Calculations on CaIn2Te4 in I422 (-3% biaxial strain in the (001) plane) with r²SCAN (remark: doubtful) yield an electron effective mass m* of 0.25 m0.
Calculations on CdO₄Rb₂Ti in I4̄ with GGA-PBEsol yield an electron effective mass m* of 0.61 m0.
With r²SCAN, we obtain for C13H16Ru in P212121 an electron effective mass m* of 3.76 m0.
Calculations on Cu₂Lu₂PbS₆Sr in Amm2 with r2SCAN+SOC yield an electron effective mass m* of 1.30 m0.
With SG4, we obtain for MgO₆Sn₃Zn₂ in Cmm2 an electron effective mass m* of 0.59 m0.
With PBEsol+D3(BJ), we obtain for C₂H₁₀BN in P2₁/c (under 3 GPa pressure) an electron effective mass m* of 0.89 m0.
Calculations on Cd₅Hg₂Te₇ in R3m with HLE16 yield an electron effective mass m* of 0.09 m0.
With r²SCAN, we obtain for zinc metagermanate in R3̄c an electron effective mass m* of 0.24 m0.
Calculations on Cu4ScInAl2S4Se4 in C2 (+2% biaxial strain in the (100) plane, other dimensions held) with GGA-PBEsol yield an electron effective mass m* of 0.14 m0.
With rVV10, we obtain for C₂₀H₁₀N₄O₂ in P1̄ an electron effective mass m* of 1.91 m0.
Calculations on Cl₆InTl in C2 with HSE06+D3 yield an electron effective mass m* of 0.84 m0.
With optB88-vdW, we obtain for SrPtI6 in R-3m (remark: doubtful: the gap is so narrow that the bands may be inverted) an electron effective mass m* of 0.17 m0.
Calculations on M-fergusonite lutetium orthoniobate (in the DyNbO₄ lattice) with r²SCAN (remark: doubtful) yield an electron effective mass m* of 1.87 m0.
With HSE06+D3, we obtain for C₅H₃BrN₂Se₂ in P1 (under 4 GPa pressure) an electron effective mass m* of 0.90 m0.
Calculations on HIrS2 in Pmn21 with TASK (remark: doubtful) yield an electron effective mass m* of 0.23 m0.
With r²SCAN, we obtain for Br₂HfI₄In₂ in C2/m an electron effective mass m* of 1.09 m0.
With r2SCAN+rVV10, we obtain for C₂₂H₁₀Cl₄N₂ in P1̄ (under 3 GPa pressure) an electron effective mass m* of 1.23 m0.
Calculations on K3Li2Nb5O15 in P4/mbm with HSE yield an electron effective mass m* of 0.51 m0.
With HSE, we obtain for Au₂KP in I4̄2d ((001) plane strained biaxially by -0.75%) (remark: doubtful) an electron effective mass m* of 0.17 m0.
Calculations on Cs₂SiZn in Cmcm with optB88-vdW (remark: doubtful) yield an electron effective mass m* of 0.44 m0.
With HSE06+D3, we obtain for 3R-tungsten(IV) sulfide ([11̄00], [112̄0] shear strain component = +1.5%) (remark: doubtful) an electron effective mass m* of 0.53 m0.
Calculations on MoSeTe in Cm ((100) plane strained biaxially by -1.5%) with r²SCAN (remark: doubtful) yield an electron effective mass m* of 0.54 m0.
With r²SCAN, we obtain for Cu₃La₂O₆Y in C2/m ((001) plane strained biaxially by -1.5%) (remark: doubtful) an electron effective mass m* of 0.70 m0.
Calculations on Al₂Mg₂S₆Zn in C2/m with SCAN (remark: doubtful) yield an electron effective mass m* of 0.41 m0.
Calculations on NaO₅PZr in C2/c with GGA-PBEsol yield an electron effective mass m* of 1.33 m0.
With MGGAC, we obtain for In₄S₃Se in Cm an electron effective mass m* of 0.21 m0.
With HSE, we obtain for WO3 in P4/nmm (+4.5% shear strain between [100] and [001]) (remark: doubtful) an electron effective mass m* of 0.28 m0. Experiment gives unstrained WO3 (P21/c) an electron mass of 0.9 m_e (298 K, approximate value).
Calculations on M'-LuTaO4 in P2/c (+2% biaxial strain in the (100) plane, other dimensions held) with BEEF-vdW yield an electron effective mass m* of 2.24 m0.
Calculations on CuAu-ordered CuGaS2 in P-4m2 with r2SCAN+SOC yield an electron effective mass m* of 0.17 m0. Experiment gives CuGaS2 (I-42d) an electron mass of 0.13 m_e (phase-shift-difference).
With PBEsol+D3(BJ), we obtain for CsNa₂SbSe₄ in I4̄2m (uniaxial [100] strain of +0.8%) an electron effective mass m* of 0.38 m0.
Calculations on LuOSi in R3̄m with r²SCAN (remark: doubtful) yield an electron effective mass m* of 0.82 m0.
Calculations on AsITe in C2/m with MGGAC yield an electron effective mass m* of 0.28 m0.